Simulation summary

Q: What does DFT-r2SCAN give for CsSbF6 (R-3, no. 148)?
A: The density is 4.306 g/cm^3, the mean nearest-neighbour distance is 2.047 Å and the min. internuclear distance is 1.898 Å.

Q: What does DFT-PBEsol give for BaSr2Hg3 (P-3m1)?
A: The density is 8.020 g/cm^3, the mean nearest-neighbour distance is 3.401 Å, the cell parameter a is 5.630 Å, the lattice constant c is 6.898 Å, the average distance from Sr to its 8 nearest neighbors is 3.441 Å and the average distance from Ba to its 8 nearest neighbors is 3.462 Å.

Task: estimate the DFT-PBE result for ScInAl2O6 (R3).
Answer: density 4.991 g/cm^3, mean nearest-neighbour distance 1.940 Å, cell parameter a 5.155 Å, lattice constant c 13.43 Å, average distance from In to its 6 nearest neighbors 2.212 Å and average distance from Sc to its 6 nearest neighbors 2.146 Å

Task: estimate the DFT-PBEsol result for Si6GeC5 (Cm, no. 8).
Answer: density 3.428 g/cm^3, mean nearest-neighbour distance 1.832 Å, cell parameter a 5.650 Å, b 9.764 Å, lattice constant c 5.638 Å and lattice angle β of the conventional cell 110.3 °

Q: What does DFT-r2SCAN give for TaGeSi (Cm, no. 8)?
A: The density is 10.20 g/cm^3, the mean nearest-neighbour distance is 2.705 Å, the cell parameter a is 8.942 Å, the b is 3.318 Å, the lattice constant c is 12.99 Å and the lattice angle β of the conventional cell is 107.8 °.

Task: estimate the DFT-PBEsol result for chalcopyrite CdGeP2.
Answer: density 4.627 g/cm^3, mean nearest-neighbour distance 2.387 Å, cell parameter a 5.718 Å, lattice constant c 10.84 Å and average distance from Cd to its 4 nearest neighbors 2.540 Å
As measured, it has a density of 4.48 g/cm³ (chalcopyrite) and a = 5.741, c = 10.775 Å (chalcopyrite, 298 K).

Q: What does DFT-PBE give for Co2NiAl3 (P-3m1, no. 164)?
A: The density is 6.024 g/cm^3, the mean nearest-neighbour distance is 2.476 Å, the cell parameter a is 4.060 Å, the lattice constant c is 4.972 Å, the average distance from Ni to its 8 nearest neighbors is 2.491 Å and the average distance from Co to its 8 nearest neighbors is 2.484 Å.

Q: What does PBE+D3(BJ) give for HfSn3Se3S5 (Cm, no. 8)?
A: The density is 5.480 g/cm^3, the mean nearest-neighbour distance is 2.596 Å, the cell parameter a is 12.89 Å, the b is 7.445 Å, the lattice constant c is 5.883 Å and the lattice angle β of the conventional cell is 90.44 °.

Task: estimate the DFT-PBE result for Li4Ge4TaNb3O20 (Pm).
Answer: density 4.511 g/cm^3, mean nearest-neighbour distance 1.813 Å, cell parameter a 7.621 Å, b 6.776 Å, lattice constant c 7.827 Å and lattice angle β of the conventional cell 90.01 °

Task: estimate the DFT-PBEsol result for Ba2Sr2HfZr3O12 (P4mm, no. 99).
Answer: density 6.349 g/cm^3, mean nearest-neighbour distance 2.236 Å, cell parameter a 5.871 Å, lattice constant c 8.302 Å, average distance from Hf to its 6 nearest neighbors 2.069 Å and average distance from Zr to its 6 nearest neighbors 2.078 Å

Q: What does rev-vdW-DF2 give for TiMnIr2Br12 (C2, no. 5)?
A: The density is 5.528 g/cm^3, the mean nearest-neighbour distance is 2.504 Å, the cell parameter a is 12.34 Å, the b is 11.07 Å, the lattice constant c is 6.455 Å and the lattice angle β of the conventional cell is 99.69 °.

Q: What does DFT-PBE give for Na4ClF3 (Pm-3m, no. 221)?
A: The density is 2.381 g/cm^3, the mean nearest-neighbour distance is 2.524 Å, the cell parameter a is 5.048 Å, the average distance from F to its 6 nearest neighbors is 2.524 Å and the average distance from Cl to its 6 nearest neighbors is 2.524 Å.

Q: What does DFT-PBEsol give for SrCa2PbO (P4/mmm, no. 123)?
A: The density is 5.447 g/cm^3, the mean nearest-neighbour distance is 2.651 Å, the cell parameter a is 4.866 Å, the lattice constant c is 5.034 Å, the average distance from Sr to its 2 nearest neighbors is 2.517 Å and the average distance from Ca to its 2 nearest neighbors is 2.433 Å.

Task: estimate the DFT-PBEsol result for Hf4TiCrC2N4 (Amm2, no. 38).
Answer: density 11.27 g/cm^3, mean nearest-neighbour distance 2.137 Å, cell parameter a 4.462 Å, b 4.461 Å, lattice constant c 13.23 Å and average distance from Ti to its 6 nearest neighbors 2.205 Å

Task: estimate the DFT (LDA) result for K2Bi2SnS6 (P-31m, no. 162).
Answer: density 4.626 g/cm^3, mean nearest-neighbour distance 2.723 Å, cell parameter a 6.734 Å, lattice constant c 7.378 Å and average distance from Bi to its 3 nearest neighbors 2.800 Å

Q: What does DFT-r2SCAN give for Zn3CdTeSe2S (Cm, no. 8)?
A: The density is 5.255 g/cm^3, the mean nearest-neighbour distance is 2.455 Å, the cell parameter a is 8.239 Å, the b is 8.244 Å, the lattice constant c is 5.827 Å and the lattice angle β of the conventional cell is 90.51 °.

Q: What does DFT-PBE give for Hf2GeSiO8 (C2/m, no. 12)?
A: The density is 7.514 g/cm^3, the mean nearest-neighbour distance is 1.884 Å, the cell parameter a is 9.237 Å, the b is 6.047 Å, the lattice constant c is 4.636 Å and the lattice angle β of the conventional cell is 91.32 °.

Q: What does DFT-PBE give for MgCdZn4O6 (P3m1, no. 156)?
A: The density is 5.240 g/cm^3, the mean nearest-neighbour distance is 2.008 Å, the cell parameter a is 3.315 Å, the lattice constant c is 16.45 Å, the average distance from Mg to its 4 nearest neighbors is 2.002 Å and the average distance from Cd to its 4 nearest neighbors is 2.189 Å.

Task: estimate the DFT-PBEsol result for AlNbO4 (Cmc21, no. 36).
Answer: density 4.285 g/cm^3, mean nearest-neighbour distance 1.829 Å, cell parameter a 3.591 Å, b 16.02 Å, lattice constant c 4.955 Å and average distance from Nb to its 5 nearest neighbors 1.942 Å

Q: What does DFT-PBE give for Al4Co (P-1)?
A: The density is 3.809 g/cm^3, the mean nearest-neighbour distance is 2.516 Å and the average distance from Al to its 8 nearest neighbors is 2.696 Å.

Task: estimate the DFT-PBE result for Mg3Zn2CdS3Se3 (Cm, no. 8).
Answer: density 3.697 g/cm^3, mean nearest-neighbour distance 2.465 Å, cell parameter a 7.085 Å, b 12.29 Å, lattice constant c 7.100 Å and lattice angle β of the conventional cell 109.3 °

Q: What does DFT-PBE give for Pb3Hf2TiO9 (Cm, no. 8)?
A: The density is 9.264 g/cm^3, the mean nearest-neighbour distance is 2.084 Å, the cell parameter a is 10.17 Å, the b is 5.794 Å, the lattice constant c is 7.123 Å and the lattice angle β of the conventional cell is 90.75 °.

Q: What does DFT-PBE give for BaSr3Sn4O12 (P-42m, no. 111)?
A: The density is 6.354 g/cm^3, the mean nearest-neighbour distance is 2.197 Å, the cell parameter a is 5.776 Å, the lattice constant c is 8.358 Å, the average distance from Sr to its 8 nearest neighbors is 2.758 Å and the average distance from Ba to its 8 nearest neighbors is 2.806 Å.

Task: estimate the DFT-r2SCAN result for Ba2SrCaNb4O12 (I4/mmm, no. 139).
Answer: density 6.000 g/cm^3, mean nearest-neighbour distance 2.185 Å, cell parameter a 5.737 Å, lattice constant c 16.24 Å, average distance from Sr to its 12 nearest neighbors 2.840 Å and average distance from Ca to its 12 nearest neighbors 2.831 Å